DFT results

Task: estimate the HSE result for a Be substitutional on Si (BeSi) in alpha-quartz SiO2 (P3221, #154) (minimum-energy configuration at every charge state) (remark: the spin is unsure; depends on the cell's size; not checked against measurements).
Answer: pressure coefficient of the transition level's height above the valence band (0/-1) -20 meV/GPa and pressure coefficient of the transition level's depth below the conduction band (0/-1) 125 meV/GPa